When the reaction HfCl4 → HfCl3* + Cl* at a full inhibitor layer of imidazole (bound by imidazole → C3H3N2* + ½ H2; 6.1 per nm²), less one molecule per cell, on clean Cu(111) surface (supercell area of 1.48 nm²) is calculated with r²SCAN+rVV10, the partial charge of the reacting Cu atom at the transition state from Bader analysis is 0.05 e, the partial charge of the reacting Hf atom at the transition state from Bader analysis is 2.26 e and the partial charge of the reacting Cl atom at the transition state from Bader analysis is -0.68 e.